Simulation summary

crystal, system, method, remark, "binding energy (positive if bound) relative to interstitial F 5.4 Å into the amorphous SiO2, Fermi level at the VBM of amorphous InGaZnO4 [eV]", "Eb(F) referenced to F interstitial 5.4 Å inside a-SiO2, bound > 0, EF = midgap of a-InGaZnO4 [eV]", "Eb(F) referenced to F interstitial 5.4 Å inside a-SiO2, bound > 0, EF = EC of a-InGaZnO4 [eV]"
O vacancy with added F near the amorphous SiO2/amorphous InGaZnO4 interface (model 2), "z = 5.7 Å into amorphous SiO2, with z = 0 at interface 2", r²SCAN, one site in one model; not checked against measurements, 3.55, 4.31, 4.75